DFT results

[r²SCAN on HSE06 geometries] alpha-quartz SiO2 (space group P3221), B on Si's site next to interstitial Li, charge +1, spin 1/2, about C1 symmetry, nucleus: O with 1 Si at 1.67 Å and 1 Li at 1.90 Å, with the most spin: ¹⁷O quadrupole coupling constant = -14.4 MHz, Voronoi spin population of the atom = 0.844 electrons
[HSE] monoclinic hafnium dioxide, Ta_Hf-Sn_Hf pair, net spin 1 μB at charge -2 and 2 μB at charge -3 (remark: the pair isn't bound at some charges): mass-weighted displacement ΔQ between charge states -2 and -3 = 1.73 amu^½ Å, max. atomic displacement, -2/-3 = 0.09 Å
[RPBE ΔSCF on r²SCAN+rVV10 geometries] adsorbate-free Al(111), Cl atom (in Cl4Ta; bonded to Ta; one of 2 alike) of the adsorbed product of the step TaCl5 → TaCl4* + Cl*, coverage 0.91 per nm² (remark: not checked against measurements; the product may have lower forms): ΔE_B(Cl 2p3/2) + Φ(adsorbate-free surface), relative to the average over 5 Cl bonded to Ta in gaseous TaCl5 = -3.42 eV
[HSE06 on r²SCAN geometries] a-GaZnO (Ga:Zn = 5:1), O atom (bonded to 3 Ga at 1.81 to 2.16 Å), defect-free, quenched sample 4 (remark: such values missed their lab check; a learned potential made the glass): nuclear quadrupole coupling constant C_Q of ¹⁷O = 6.06 MHz